First-principles data

* monoclinic BaSe4SiSr (space group P21/m, monoclinic): r2SCAN+rVV10 shifted to the HSE06 gap refractive index n at 589 nm for polarisation normal to (100) 2.41, refractive index n along [010] at λ = 589 nm 2.43, index of refraction for c-polarized light (589 nm) 2.47
* monoclinic Al2Cu2S3Te (space group C2, monoclinic): r2SCAN shifted to the HSE06 gap refractive index n at 31° from [100] (λ = 589 nm) 2.66, refractive index n along [010] at λ = 589 nm 2.66, refractive index n for 589 nm light polarised at 57° to the c axis 2.69
* tetragonal CrO8PaSi2 (space group I-4m2, tetragonal): r2SCAN+U shifted to the HSE06 gap n(E ⊥ c) at 589 nm 2.08, index of refraction for c-polarized light (589 nm) 2.05
* triclinic GeLaMnO5 (space group P-1, triclinic): r2SCAN+U shifted to the HSE06 gap refractive index n at 33° from [100] (λ = 589 nm) 1.94, refractive index at 589 nm in a direction 16° from the b axis 2.02, refractive index n for 589 nm light polarised at 4° to the c axis 2.14
* triclinic CsF4Rh (space group P-1, triclinic): r2SCAN shifted to the HSE06 gap refractive index at 589 nm in a direction 31° from the b axis 1.58, refractive index n for 589 nm light polarised at 50° to the c axis 1.62, refractive index n at 17° from [100] (λ = 589 nm) 1.63
* monoclinic Mn2O8Sn3 (space group C2/m, monoclinic): r2SCAN+U shifted to the HSE06 gap index of refraction at 589 nm approximately perpendicular to the bc-plane 1.91, refractive index n for 589 nm light polarised at 9° to the c axis 1.96, refractive index n along [010] at λ = 589 nm 1.97
* monoclinic At2Cl (space group C2, monoclinic): r2SCAN+rVV10 shifted to the HSE06 gap index of refraction at 589 nm approximately perpendicular to the bc-plane 2.41, refractive index n along [010] at λ = 589 nm 3.45, refractive index n for 589 nm light polarised at 4° to the c axis 4.07
* monoclinic F5MgMo (space group P21/c, monoclinic): r2SCAN+U shifted to the HSE06 gap index of refraction at 589 nm approximately perpendicular to the bc-plane 1.53, refractive index n for 589 nm light polarised at 5° to the c axis 1.54, refractive index n along [010] at λ = 589 nm 1.55